Calculated properties

crystal & symmetry & system & theory & remark & result \\
\hline
CdZnSe2 & R3m & +1% biaxial strain in the (0001) plane & r²SCAN & - & lattice parameter a 4.201 Å; c-axis lattice parameter 20.46 Å; ρ 5.351 g cm⁻³; mean nearest-neighbour distance 2.511 Å; shortest Se nearest-neighbour distance 2.445 Å; longest Se–X distance (X = first-shell neighbor) 2.650 Å \\
Ca2In2I3Cl3 & Cm & - & vdW-DF-cx & - & electron effective mass 3.36 m0 \\
WTaCu2 & P-6m2 & on the lattice of TiTaCu2 & r²SCAN & - & in-plane ρ0 × λ (⊥ c) 7.072 10⁻¹⁶ Ω m²; ρ × λ parallel to the c axis 13.83 10⁻¹⁶ Ω m² \\
BaLaNiO4 & I4mm & - & r²SCAN & without LO-TO splitting & highest optical phonon frequency at Γ 522 cm-1 \\
Y2BiSbSe6 & Pm & - & r²SCAN & without LO-TO splitting & highest optical phonon frequency at Γ 208 cm-1 \\
BeZnCd2SeTe3 & Amm2 & - & PBEsol+U & - & electron effective mass 0.11 m0 \\
PbSiN2 & I-42d & on the lattice of CaSiN2 & HSE06 & without LO-TO splitting & highest optical phonon frequency at Γ 1089 cm-1 \\
AgRbK2OI2 & I4mm & - & LDA & - & electron effective mass 0.35 m0 \\